Simulation summary

Compound; Space group; Case; Theory; Remark; Result
Fe₄Al₃; I4/mmm; (001) slab; RPBE; -; "adsorption energy of H by RPBE -0.06 eV; adsorption energy of CH3 by RPBE 0.40 eV; adsorption energy of H less that of CH3 by RPBE -0.46 eV"
RuB2; Pmmn; (001) surface, slab: large; RPBE; -; "adsorption energy of H by RPBE -0.13 eV; adsorption energy of N by RPBE -0.46 eV; adsorption energy of H less that of N by RPBE 0.328 eV"
HfTaGe; I4/mmm; (001) slab, slab: large; RPBE; -; "adsorption energy of H by RPBE -0.29 eV; adsorption energy of N by RPBE -0.50 eV; adsorption energy of H less that of N by RPBE 0.215 eV"
Sc₄PdTe; P2₁/m; (001) slab, slab: large; RPBE; -; "adsorption energy of H by RPBE -1.02 eV; adsorption energy of S by RPBE -3.81 eV; adsorption energy of H less that of S by RPBE 2.80 eV"
PbSn3Te4; Pm-3m; (110) surface; RPBE; -; adsorption energy of H by RPBE 1.18 eV
TmNi₄As₂; P4₂/mnm; (221) slab; RPBE; -; "adsorption energy of H by RPBE -0.54 eV; adsorption energy of N by RPBE 0.23 eV; adsorption energy of H less that of N by RPBE -0.76 eV"
LaGe₂; Cmmm; (111) slab; RPBE; -; "adsorption energy of H by RPBE 0.02 eV; adsorption energy of OH by RPBE -0.90 eV; adsorption energy of H less that of OH by RPBE 0.92 eV"
BiNiO₄; I4₁md; (100) slab; RPBE; relaxed again to a volume 8% larger than its try's; "adsorption energy of H by RPBE -1.96 eV; adsorption energy of CH3 by RPBE -0.63 eV; adsorption energy of H less that of CH3 by RPBE -1.33 eV"
Y₂GaAs; Cmcm; (010) slab; RPBE; -; adsorption energy of H by RPBE -0.27 eV
FeB; Cmcm; (111) slab; RPBE; -; "adsorption energy of H by RPBE -0.185 eV; adsorption energy of CO by RPBE -1.22 eV; adsorption energy of H less that of CO by RPBE 1.04 eV"
Ti₃MoGa₂; P-3m1; slab: large; RPBE; −0.49 eV and −1.06 eV on other faces; adsorption energy of H by RPBE -1.05 eV
CaZnSi; P-6m2; (0001) slab; RPBE; -; adsorption energy of H by RPBE -0.38 eV
YbMg2Bi2; P-3m1; (10-11) surface; RPBE; relaxed again to a volume 8% larger than its try's; adsorption energy of H by RPBE 0.56 eV
Nb₂W₅; R-3m; -; RPBE; -; "adsorption energy of H by RPBE -0.84 eV; adsorption energy of OH by RPBE -1.34 eV; adsorption energy of H less that of OH by RPBE 0.50 eV"
Sr4LaSe5; I4/mmm; (001) surface, slab: large; RPBE; -; adsorption energy of H by RPBE 0.438 eV
ordered In₀.₂₅Ga₀.₇₅As; I-42m; (102) slab; RPBE; -; "adsorption energy of H by RPBE 0.59 eV; adsorption energy of OH by RPBE 0.76 eV; adsorption energy of H less that of OH by RPBE -0.17 eV"
TmNiB₄; Pbam; -; RPBE; -; adsorption energy of H by RPBE -0.89 eV
Fe2CoB2; P4/mbm; (201) surface; RPBE; -; "adsorption energy of H by RPBE -0.33 eV; adsorption energy of S by RPBE -1.55 eV; adsorption energy of H less that of S by RPBE 1.21 eV"
Mg6Cu16Si7; Fm-3m; (111) surface; RPBE; -; adsorption energy of H by RPBE -0.14 eV
Hf₂Pd₃Zn; P-3m1; (0001) slab; RPBE; -; adsorption energy of H by RPBE -0.11 eV
BaPd₄P₂; Cmmm; (010) slab; RPBE; -; adsorption energy of H by RPBE 0.03 eV
CuGa₃As₂Te₂; P-4m2; (001) slab; RPBE; -; adsorption energy of H by RPBE 1.20 eV
PdCu₆; R-3m; -; RPBE; -; adsorption energy of H by RPBE -0.19 eV
Ta₅W; C2/m; -; RPBE; -; "adsorption energy of H by RPBE -0.93 eV; adsorption energy of OH by RPBE -1.636 eV; adsorption energy of H less that of OH by RPBE 0.71 eV"